hexagonal InGaSSe in P-6m2, #187 ([0001] axis strained by -3%, remaining dimensions unchanged) was studied in HSE06@PBE, where its computed smallest direct gap equals 1.178 eV.
Within PBE+D3(BJ), cubic MgLiSn in F-43m, #216 is found to have a formation energy of -0.12 eV per atom.